## beryllium-doped CuGaSe₂ with a dopant concentration of 10^15 cm⁻³, grown at 350 °C with anion and copper shares of 1 and 0.83 respectively
HSE (33% exact exchange) results
acceptor energy level: 0.0408 eV

## (0001) Cd₃Zn₂Cl₁₀ surface (R3̄m)
r2SCAN+rVV10 results
surface energy σ: 0.08 J/m^2

## ThNiSn (F4̄3m)
r2SCAN meta-GGA results
theoretical band gap: 0.45 eV

## sodium fluoroberyllate (Fd3̄m), ion: Na, by: vacancy
the learned potential PET-MAD (on structures that it relaxed and DFT didn't) results
vacancy-mediated Na migration barrier (MLIP): 0.20 eV
Em(V_Na) for 3D percolation (MLIP): 0.20 eV

## H–Si₄–H with 1.6×10¹³ excess electrons per cm² under a strain of +1.5%
r2SCAN meta-GGA results
bandgap Stark shift: -33 meV
applied gate bias: 2.03 V
capacitance equivalent thickness: 1.74 nm

## (001) alphaII-vanadium oxyphosphate surface
HSE06, with the vacuum from r2SCAN+rVV10 results
HSE06 ionization potential: 9.66 eV
EA (HSE06): 6.01 eV

## NdCuO₂ (P6₃/mmc)
r2SCAN, with faces that a learned potential relaxed and DFT didn't results
energy of formation of a 5 nm nanocrystal based on surface slabs optimised with an ML potential instead of DFT: -2.313 eV atom⁻¹

## ZrCu₄Al₈ (I4/mmm)
r2SCAN meta-GGA results
crystallographic density Dx: 4.96 g/cc
energy relative to the most stable decomposition products: 35 meV atom⁻¹
energy of cohesion: 4.14 eV atom⁻¹
total density of states (TDOS) at EF: 0.27 per eV per atom

## MoS2: monolayer MoS2 with 1 H added and 3 Mo removed, structure 6d1972
PBEsol results
energy relative to the initial configuration: -2.95 eV

## CaPd₂Sb (Fm3̄m)
r2SCAN meta-GGA results
theoretical band gap: 0.00 eV

## NaScO₂ (I4₁/amd)
r2SCAN meta-GGA results
net spin moment: 0.00 Bohr magnetons per atom

## (0001) LiAgF₆ surface (P3̄1c)
r2SCAN+rVV10 results
ionisation potential from a semi-local functional: 10.58 eV
E_vac − E_CBM (semilocal DFT): 8.60 eV

## Pt/Ir/Pt(111)
RPBE results
minimum exchange energy with the second layer: 0.45 eV
dissolution potential (E_diss): 1.39 V

## ZrPd₅Ga₂ (I4/mmm)
r2SCAN meta-GGA results
net spin moment: 0.00 Bohr magnetons per atom

## BaCuSb (P6₃/mmc)
HSE06 hybrid DFT results
theoretical band gap: 0.15 eV

## rock salt lithium hydride
r2SCAN meta-GGA results
net spin moment: 0.00 Bohr magnetons per atom